When Cl on O's site next to Fe on Ga's site in beta-Ga2O3 (C2/m) (charge +1, spin 5/2, on the O site with 3 Ga at a mean 1.91 Å and the Ga site with 6 O at a mean 2.00 Å, about C1 symmetry, nucleus: Cl with 2 Ga at 2.27 to 2.40 Å and 1 Fe at 2.40 Å, part of the defect, 2.4 Å from the atom with the most spin) is calculated with r2SCAN on HSE06 geometries, the CQ(³⁵Cl) is -14.6 MHz and the Voronoi atomic spin population ρ is 0.068 electrons.
We ran binary-encounter-Bethe (BEB) theory on G0W0 levels//ωB97X-D3(BJ) on gaseous Mo(MeCp)(CO)2(NO) (name: dicarbonyl(methylcyclopentadienyl)(nitrosyl)molybdenum) (remark: not checked against measurements) and found that its total electron ionization (EI) cross-section maximum is 29.6 Å² and its peak position of the electron-impact ionization cross section is 78 eV.
When perovskite-type SrZrO3 co-doped on the Zr sublattice with 1 Zn and 2 Ta per 8 formula units (lowest arrangement found, stress-free, space group P-1) is calculated with r2SCAN+rVV10 (remark: not checked against measurements), the average bond length at the Sr sites is 2.688 Å, the shortest nearest-neighbour bond length at Sr sites is 2.511 Å, the effective coordination number of Sr is 8.4, the maximum displacement of strontium atoms from their ideal sites is 0.26 Å, the average bond length at the Zn sites is 2.109 Å and the shortest nearest-neighbour bond length at Zn sites is 2.039 Å.
When a neutral Bi atom on Si's site in H-terminated Si(001)-(2×1) under −3.0% biaxial strain (2.22 nm² cell) is calculated with r2SCAN+rVV10, the mean length of the Bi atom's bonds to the host (in the second atomic layer) is 2.69 Å and the mean length of the Bi atom's bonds to the host (in the top atomic layer, without that site's H) is 2.69 Å.